Simulation summary

| compound | system | method | result |
|---|---|---|---|
| hexagonal Al0.75Sc0.25N (layered, basal planes fixed flat) with site occupancies of 8.33% Si (cation) and 8.33% C (anion) | 0 GPa, Al32Sc12Si4C4N44 quasirandom supercell, single configuration | r2SCAN+rVV10 | effective number of nearest neighbors of Al 4.5; average bond length of Al 1.967 Å; effective number of nearest neighbors of Si 3.9; average bond length of Si 1.849 Å; effective number of nearest neighbors of Sc 4.8; average bond length of Sc 2.108 Å |
| monoclinic (P21/c) ZrO2 with Al on 3.12% of the cation sites and H on 1.56% of the anion sites | stress-free, one quasi-random Zr31AlO63H cell | r2SCAN+rVV10 | effective number of nearest neighbors of Al 4.9; average bond length of Al 1.904 Å; effective number of nearest neighbors of Zr 6.7; average bond length of Zr 2.138 Å; effective number of nearest neighbors of O 3.4; average bond length of O 2.131 Å |
| AlN with dual cation substitution by Zn (8.33%) and Hf (8.33%) in the layered-hexagonal (h-BN-type) phase, layers held planar | in-plane cell vectors of the wurtzite phase's (0001) plane scaled by +1% biaxial strain, one special quasi-random Al40Zn4Hf4N48 cell | r2SCAN+rVV10 | effective number of nearest neighbors of Al 3.6; average bond length of Al 1.856 Å; effective number of nearest neighbors of Zn 3.7; average bond length of Zn 1.968 Å; effective number of nearest neighbors of Hf 4.3; average bond length of Hf 2.022 Å |
| layered hexagonal (held flat) AlN with Hf on 6.25% of the cation sites and compensating vacancies on 2.08% of the cation sites | clamped to the wurtzite phase's (0001) plane at +3% biaxial strain, one quasi-random Al44Hf3N48 cell | r2SCAN+rVV10 | effective number of nearest neighbors of Al 4.1; average bond length of Al 1.897 Å; effective number of nearest neighbors of Hf 4.7; average bond length of Hf 2.043 Å; effective number of nearest neighbors of N 4.0; average bond length of N 1.904 Å |
| non-polar orthorhombic (Pbcn) Hf0.5Zr0.5O2 with Al on 6.25% of the cation sites and Ta on 6.25% of the cation sites | clamped to the polar phase's (001) plane at 0% biaxial strain, in its own lowest orientation, one quasi-random Hf14Zr14Al2Ta2O64 cell | r2SCAN+rVV10 | effective number of nearest neighbors of Al 5.9; average bond length of Al 1.970 Å; effective number of nearest neighbors of Hf 5.8; average bond length of Hf 2.091 Å; effective number of nearest neighbors of Zr 5.8; average bond length of Zr 2.109 Å |
| zinc blende AlN with B on 16.7% of the cation sites and Lu on 16.7% of the cation sites | stress-free, one quasi-random Al32B8Lu8N48 cell | r2SCAN+rVV10 | effective number of nearest neighbors of Al 3.9; average bond length of Al 1.897 Å; effective number of nearest neighbors of Lu 4.1; average bond length of Lu 2.175 Å; effective number of nearest neighbors of B 3.2; average bond length of B 1.540 Å |
| AlN with dual cation substitution by Zn (8.33%) and Sn (8.33%) in the layered-hexagonal (h-BN-type) phase, layers held planar | 0 GPa, Al40Zn4Sn4N48 quasirandom supercell, single configuration | r2SCAN+rVV10 | effective number of nearest neighbors of Al 4.4; average bond length of Al 1.944 Å; effective number of nearest neighbors of Zn 4.6; average bond length of Zn 2.070 Å; effective number of nearest neighbors of Sn 4.7; average bond length of Sn 2.067 Å |
| rock salt AlN with Mg on 37.5% of the cation sites and W on 12.5% of the cation sites | stress-free, one quasi-random Al24Mg18W6N48 cell | r2SCAN+rVV10 | effective number of nearest neighbors of Al 5.5; average bond length of Al 2.040 Å; effective number of nearest neighbors of Mg 5.8; average bond length of Mg 2.149 Å; effective number of nearest neighbors of W 5.2; average bond length of W 1.989 Å |
| monoclinic (P21/c) Hf0.5Zr0.5O2 with Al on 9.38% of the cation sites and V on 9.38% of the cation sites | stress-free, one quasi-random Hf13Zr13Al3V3O64 cell | r2SCAN+rVV10 | effective number of nearest neighbors of Al 5.0; average bond length of Al 1.892 Å; effective number of nearest neighbors of Hf 6.3; average bond length of Hf 2.108 Å; effective number of nearest neighbors of Zr 6.3; average bond length of Zr 2.120 Å |
| AlN with dual cation substitution by Ca (4.17%) and Ge (4.17%) in the layered-hexagonal (h-BN-type) phase, layers held planar | 0 GPa, Al44Ca2Ge2N48 quasirandom supercell, single configuration | r2SCAN+rVV10 | effective number of nearest neighbors of Al 4.6; average bond length of Al 1.950 Å; effective number of nearest neighbors of Ca 5.0; average bond length of Ca 2.198 Å; effective number of nearest neighbors of Ge 4.7; average bond length of Ge 1.942 Å |